compound & space group & method & remark & electron effective mass [m0] \\
\hline
Na2AcYS4 & P2/m & LDA+SOC & doubtful & 0.57 \\
SnInAgTe4 & I-4 & DFT (LDA) & doubtful & 0.05 \\